Calculated properties

N migration by the interstitial mechanism in HfZrO4 (Pc) (an ordered alloy, path: the lowest for long-range travel along one line, charge -3) was studied in hybrid DFT (HSE06) (remark: a rival form or path lies close; not checked against measurements), where its lowest principal value of the saddle's elastic dipole less the ground state's orientation average (positive if it expands the crystal) equals -10.8 eV, its middle principal value of the saddle's elastic dipole less the ground state's orientation average (positive if it expands the crystal) equals -8.0 eV and its highest principal value of the saddle's elastic dipole less the ground state's orientation average (positive if it expands the crystal) equals 5.0 eV.

The zinc–vacancy pair moving on the tantalum sublattice in theta-TaN (P-6m2, no. 187) (path: the lowest for long-range travel within one plane) was studied in DFT (r2SCAN) (remark: not checked against measurements), where its lowest principal value of the saddle's elastic dipole less the ground state's orientation average (positive if it expands the crystal) equals 0.8 eV, its middle principal value of the saddle's elastic dipole less the ground state's orientation average (positive if it expands the crystal) equals 3.9 eV and its highest principal value of the saddle's elastic dipole less the ground state's orientation average (positive if it expands the crystal) equals 14.6 eV.

Interstitial calcium diffusion in wurtzite GaN (path: the lowest for long-range travel within one plane, charge +2) was studied in DFT (r2SCAN) (remark: not checked against measurements), where its lowest principal value of the saddle's elastic dipole less the ground state's orientation average (positive if it expands the crystal) equals -6.8 eV, its middle principal value of the saddle's elastic dipole less the ground state's orientation average (positive if it expands the crystal) equals -6.6 eV and its highest principal value of the saddle's elastic dipole less the ground state's orientation average (positive if it expands the crystal) equals 19.6 eV.

Al migration by the interstitial mechanism in zinc-blende GaAs (F-43m) (path: the lowest for long-range travel, charge +1) was studied in hybrid DFT (HSE06) (remark: a rival form or path lies close; the same calculation in r2SCAN missed its lab check), where its lowest principal value of the saddle's elastic dipole less the ground state's orientation average (positive if it expands the crystal) equals -1.3 eV, its middle principal value of the saddle's elastic dipole less the ground state's orientation average (positive if it expands the crystal) equals -1.3 eV and its highest principal value of the saddle's elastic dipole less the ground state's orientation average (positive if it expands the crystal) equals 8.6 eV.

As migration by the interstitial mechanism in monoclinic ZrO2 (P21/c) (path: the lowest for long-range travel within one plane, charge -1) was studied in hybrid DFT (HSE06) (remark: not checked against measurements), where its lowest principal value of the saddle's elastic dipole less the ground state's orientation average (positive if it expands the crystal) equals 3.4 eV, its middle principal value of the saddle's elastic dipole less the ground state's orientation average (positive if it expands the crystal) equals 14.7 eV and its highest principal value of the saddle's elastic dipole less the ground state's orientation average (positive if it expands the crystal) equals 34.2 eV.

Interstitial hydrogen diffusion in C54-TiSi2 (path: the lowest for long-range travel along one line) was studied in DFT (PBEsol) (remark: a rival form or path lies close; not checked against measurements), where its lowest principal value of the saddle's elastic dipole less the ground state's orientation average (positive if it expands the crystal) equals -1.3 eV, its middle principal value of the saddle's elastic dipole less the ground state's orientation average (positive if it expands the crystal) equals -0.8 eV and its highest principal value of the saddle's elastic dipole less the ground state's orientation average (positive if it expands the crystal) equals 4.4 eV.

Interstitial manganese diffusion in monoclinic Ga2O3 (path: the lowest for long-range travel along one line, charge +2) was studied in DFT (r2SCAN) (remark: a rival form or path lies close; the supercell may bias an open shell's anisotropy; not checked against measurements), where its lowest principal value of the saddle's elastic dipole less the ground state's orientation average (positive if it expands the crystal) equals -17.5 eV, its middle principal value of the saddle's elastic dipole less the ground state's orientation average (positive if it expands the crystal) equals -3.4 eV and its highest principal value of the saddle's elastic dipole less the ground state's orientation average (positive if it expands the crystal) equals 5.9 eV.

Interstitial hydrogen diffusion in cuprite (Cu2O) (path: the lowest for long-range travel, charge +1) was studied in DFT (r2SCAN) (remark: not checked against measurements), where its lowest principal value of the saddle's elastic dipole less the ground state's orientation average (positive if it expands the crystal) equals 0.7 eV, its middle principal value of the saddle's elastic dipole less the ground state's orientation average (positive if it expands the crystal) equals 1.2 eV and its highest principal value of the saddle's elastic dipole less the ground state's orientation average (positive if it expands the crystal) equals 1.4 eV.

Within DFT (r2SCAN), interstitial calcium diffusion in diamond cubic Si (Fd-3m, no. 227) (path: the lowest for long-range travel, charge +2) (remark: this method missed its lab check) is found to have a lowest principal value of the saddle's elastic dipole less the ground state's orientation average (positive if it expands the crystal) of -9.7 eV, a middle principal value of the saddle's elastic dipole less the ground state's orientation average (positive if it expands the crystal) of 8.0 eV and a highest principal value of the saddle's elastic dipole less the ground state's orientation average (positive if it expands the crystal) of 8.0 eV.

Within DFT (r2SCAN), Cu migration by the interstitial mechanism in rhombohedral LaAlO3 (R-3c) (path: the lowest for long-range travel, charge +2) (remark: rough, as the host's stress is far from linear; the supercell may bias an open shell's anisotropy; depends on the cell's size; not checked against measurements) is found to have a lowest principal value of the saddle's elastic dipole less the ground state's orientation average (positive if it expands the crystal) of -8.8 eV, a middle principal value of the saddle's elastic dipole less the ground state's orientation average (positive if it expands the crystal) of -5.4 eV and a highest principal value of the saddle's elastic dipole less the ground state's orientation average (positive if it expands the crystal) of 30.9 eV.

Interstitial fluorine diffusion in diamond (C) (path: the lowest for long-range travel, charge -1) was studied in DD-r2SCAN (remark: depends on the cell's size; a rival form or path lies close; the same calculation in r2SCAN missed its lab check), where its lowest principal value of the saddle's elastic dipole less the ground state's orientation average (positive if it expands the crystal) equals -27.8 eV, its middle principal value of the saddle's elastic dipole less the ground state's orientation average (positive if it expands the crystal) equals 10.1 eV and its highest principal value of the saddle's elastic dipole less the ground state's orientation average (positive if it expands the crystal) equals 11.0 eV.

Interstitial fluorine diffusion in face-centered cubic Ir (path: the lowest for long-range travel) was studied in DFT (PBEsol) (remark: this method missed its lab check), where its lowest principal value of the saddle's elastic dipole less the ground state's orientation average (positive if it expands the crystal) equals -3.0 eV, its middle principal value of the saddle's elastic dipole less the ground state's orientation average (positive if it expands the crystal) equals -0.4 eV and its highest principal value of the saddle's elastic dipole less the ground state's orientation average (positive if it expands the crystal) equals 3.0 eV.